Simulation summary

We ran DFT-PBEsol on W on Nb's site at the 1/2⟨111⟩ edge dislocation in Nb [Im-3m] (Burgers vector 1/2⟨111⟩, line along ⟨112⟩, glide plane (110), one defect per 8.0 Å of line) and found that its shortest interatomic distance to W in the bulk crystal is 2.80 Å and its Lowdin charge of W, bulk is 0.12 e.
When tungsten interstitial in amorphous Al3O3N (charge +2, mean over cells' lowest sites) is calculated with DFT (r2SCAN) (remark: this method missed its lab check; a learned potential made the glass), the distance between W and the closest atom is 1.91 Å.
We ran DFT (r2SCAN) on an extra W atom in organosilicate glass (SiCOH) with one methyl group to three Si (charge +2, mean over cells' lowest sites) (remark: this method missed its lab check; the glass is a bond-switching model) and found that its distance between W and the closest atom is 1.66 Å.
When tungsten interstitial in amorphous GeS2 (charge +1, mean over cells' lowest sites) is calculated with DFT (r2SCAN) (remark: this method missed its lab check; a learned potential made the glass; charge or spin leaves the guest in some cells; the guest binds to a flaw of the glass in some cells; an electronic state is unsure), the distance between W and the closest atom is 2.15 Å.